Calculated properties

With DD-r2SCAN, we obtain for Cr substituting for Zn (Cr_Zn) in ZnO (zinc(II) oxide) (in its lowest form at each charge) (remark: not checked against measurements) a lowest principal value of the elastic dipole (positive if it expands the crystal) (charge +1, Fermi level at the valence band top) of -0.7 eV, a middle principal value of the elastic dipole (positive if it expands the crystal) (charge +1, Fermi level at the valence band top) of 1.7 eV and a highest principal value of the elastic dipole (positive if it expands the crystal) (charge +1, Fermi level at the valence band top) of 5.4 eV. Calculations on a Zn atom (bonded to 4 O at 1.90 to 2.00 Å) in amorphous 1:1:4 indium-gallium-zinc oxide (defect-free, quenched sample 5) with LAK on r2SCAN geometries (remark: such values missed their lab check; a learned potential made the glass; the sign means little, as η is near 1) yield a quadrupole coupling C_Q of ⁶⁷Zn of -17.3 MHz. Calculations on the band of the skeletal bend at C bonded to O and Ru (mixed with the skeletal bend at Ru bonded to seven C and O; skeletal bend at CH bonded to two C and Ru; the highest in wavenumber of 3 such; 2 modes per cell) at the reacting site before the step O-Ru(C5H5)(CO)2* + H2O → O-Ru(OH)(CO)2* + CpH (earlier: RuCpEt(CO)2 binds at O-H and loses Et as C2H6) on α-cristobalite SiO2(101) with a single-silanol density of 4.9 nm⁻² (1.6 nm² cell) with r2SCAN+rVV10 yield a share of the named motion in the band of 35 %. Calculations on Al substituting for Ga neighboring Mg substituting for Ga (Al_Ga–Mg_Ga) in beta-gallium(III) oxide (C2/m) (charge +1, spin 1, on the Ga site with 6 O at a mean 2.00 Å and the Ga site with 6 O at a mean 2.00 Å, about C1 symmetry, nucleus: O with 2 Ga at 1.86 to 1.87 Å and 1 Al at 1.88 Å, 5.12 Å from the atom with the most spin) with HSE06 hybrid DFT yield a principal ¹⁷O hyperfine value (smallest in size) of -0.23 MHz, a principal ¹⁷O hyperfine value (middle in size) of -0.26 MHz, a principal ¹⁷O hyperfine value (largest in size) of -15.1 MHz and a core-polarization part of the isotropic ¹⁷O hyperfine coupling of 4.06 MHz. With r2SCAN-D4/SMD//B3LYP-D4 with no outer waters, we obtain for the aqueous conversion of [Hf(C6H6NO6)(OH)(H2O)3] (dodecahedral, singlet, ligand bound by 1 amine N and 3 carboxyl O) to [Hf(C6H6NO6)(OH)(H2O)2] (capped octahedral, singlet, ligand bound by 1 amine N and 3 carboxyl O) (balanced by liquid water; ligand, in any protonation state: nitrilotriacetate) (remark: not checked against measurements) a standard Gibbs energy change at 25 °C of -1.7 kJ/mol. With rev-vdW-DF2, we obtain for Mo(CO)4 adsorbed on Mo/Si-terminated tetragonal MoSi2(110) (remark: a ligand is bound by another atom than usual) a shortest bond from adsorbate Mo to surface Si of 2.49 Å, a shortest bond from adsorbate Mo to surface Mo of 3.10 Å, a shortest bond from adsorbate C to surface Mo of 1.98 Å, a shortest bond from adsorbate C to surface Si of 2.35 Å, a shortest bond from adsorbate O to surface Mo of 2.40 Å and a longest Mo-C bond length within the adsorbate of 2.33 Å. With HSE06 on r2SCAN geometries, we obtain for an In atom (neighbours O at 2.10, 2.11, 2.21, 2.25 and 2.35 Å; nearest metal Zn at 3.09 Å; 2.03 Å from the defect) at an O vacancy with one H 3.6 Å away (charge 0; as H on metal; the missing O was bonded to 3 In; the metals nearest to the vacant site are In at 2.0 Å, In at 2.0 Å, In at 2.7 Å, In at 3.4 Å and In at 3.5 Å) in a-InZnO (In:Zn = 2:1) (remark: a learned potential made the glass; it may ionize in a larger cell; this form is never the stable one in HSE06) a net s spin on the atom (in its PAW sphere) of 0.027 electrons, a net p spin on the atom (in its PAW sphere) of 0.021 electrons and a net d spin on the atom (in its PAW sphere) of 0.007 electrons. Calculations on an O atom (bonded to 1 Ga and 3 Zn; 3.60 Å from the defect) at an O vacancy holding one H (charge -1; as H on metal; the missing O was bonded to 2 Ga and 1 Zn; nearest metals Ga at 1.8 Å, Ga at 1.8 Å, Zn at 2.4 Å, Zn at 3.0 Å and Zn at 3.3 Å) in amorphous Ga-Zn oxide (Ga:Zn = 1:1) with r2SCAN meta-GGA (remark: not checked against measurements; a learned potential made the glass; metals trap two of the electrons; without the cell's charged background, about 0.2 eV higher per unit of positive charge; with the core hole its sign may differ) yield an initial-state O 1s binding-energy shift (relative to its element's mean in the defect-free film) of -0.11 eV and an initial-state O 1s binding-energy shift (relative to the same atom without the defect) of -0.04 eV. Calculations on vanadium substituting for Ti in rutile titania (P42/mnm) (charge -1, spin 1, about D2h symmetry, nucleus: Ti with 6 O at 1.89 to 2.00 Å, 2.92 Å from the atom with the most spin, mean of 2 alike) with HSE06 hybrid DFT (remark: not checked against measurements) yield a quadrupole coupling eQVzz/h of ⁴⁷Ti of 18.6 MHz and a field-gradient asymmetry η of 0.71. With r2SCAN meta-GGA, we obtain for Os substituting for N (Os_N) in Nb2N (diniobium nitride) (P-31m) (the lowest of the inequivalent sites) (remark: not checked against measurements) a solution energy (against bulk Os and N2) of 7.53 eV. With RPBE//rev-vdW-DF2, we obtain for AlH3(N(CH3)3) adsorbed on Al-terminated RuAl(100) precovered with 3.1 (Cp) per nm² (1.61 nm² cell) (remark: the same calculation in rev-vdW-DF2 missed its lab check on clean surfaces; the clean surface's cell may differ in width) a change in adsorption energy from the clean surface (positive if weaker) of 1.50 eV. Calculations on aqueous Al-P scission with HF as the etching species (AlCl2(H2O)-PH2 cluster for AlP) (3 further explicit waters, etchant at 1 mol/L, a path on which the metal first binds the new group) with ωB97M-V/SMD//B3LYP-D4 (remark: this method missed its lab check; includes the metal's uptake of water; the metal may hold too few waters) yield an electronic energy of the product complex relative to the separated reactants of -162.4 kJ/mol.